| Crystal | Space group | System | Theory | Defect's formation energy in mid-gap, under the growth that favours it [eV] |
|---|---|---|---|---|
| NiSi64 | R-3m | Cu on Ni's site | the study of a defect (r²SCAN, against HSE06's band edges) | -0.15 |